r²SCAN+U+rVV10 run on LiTlFe2Br8 (C2/m) finished: formation energy = -0.86 eV per atom
r²SCAN run on intermetallic Mg3Pt2Ga4 (#12) finished: formation energy = -0.59 eV per atom
r²SCAN+rVV10 run on C18H12CrN3O2 (#2) finished: formation energy = -0.12 eV per atom
r²SCAN run on CaAg5Sn2 (Immm) finished: formation energy = -0.11 eV per atom
r²SCAN run on intermetallic Sc8PtAu2 (#12) finished: formation energy = -0.65 eV per atom
r²SCAN+U run on potassium copper cobalt fluoride K2Cu3CoF12 (#2) finished: formation energy = -2.19 eV per atom
r²SCAN run on Ti4C2SbP (#187) finished: formation energy = -0.95 eV per atom
r²SCAN+U run on potassium titanium vanadium fluoride KTiVF6 (#15) finished: formation energy = -3.32 eV per atom
r²SCAN+U run on Cs3SrPu2Cl9 (P-3m1) finished: formation energy = -2.38 eV per atom
r²SCAN+rVV10 run on CsTl2HCl4 (#42) finished: formation energy = -1.29 eV per atom
r²SCAN run on lanthanum tungsten nitride LaWN3 (#40) finished: formation energy = -1.19 eV per atom
r²SCAN+rVV10 run on yttrium gallium telluride Y3GaTe6 (#36) finished: formation energy = -1.31 eV per atom
r²SCAN run on intermetallic Sc5Al4 (#12) finished: formation energy = -0.35 eV per atom
r²SCAN+rVV10 run on AuSb3Se3 (#11) finished: formation energy = -0.16 eV per atom
r²SCAN+U run on rubidium magnesium vanadium fluoride Rb2MgV3F12 (#12) finished: formation energy = -3.29 eV per atom
r²SCAN+rVV10 run on silver scandium chloride Ag2ScCl5 (#63) finished: formation energy = -1.51 eV per atom
r²SCAN+rVV10 run on C2O2Cl2 (Pbca) finished: formation energy = -0.66 eV per atom
r²SCAN run on Ca2Au4InSi3 (P-4m2) finished: formation energy = -0.50 eV per atom
r²SCAN run on RhPt2Ga2 (P-3m1) finished: formation energy = -0.60 eV per atom
r²SCAN run on NaGdRhH6 (F-43m) finished: formation energy = -0.51 eV per atom
r²SCAN run on nickel plutonium oxide NiPu2O8 (#12) finished: formation energy = -2.03 eV per atom
r²SCAN run on intermetallic Mn2WAl (#225) finished: formation energy = -0.08 eV per atom
r²SCAN run on rhodium palladium platinum antimonide RhPdPtSb (#129) finished: formation energy = -0.26 eV per atom
r²SCAN run on intermetallic Ta6MnAl (#200) finished: formation energy = -0.10 eV per atom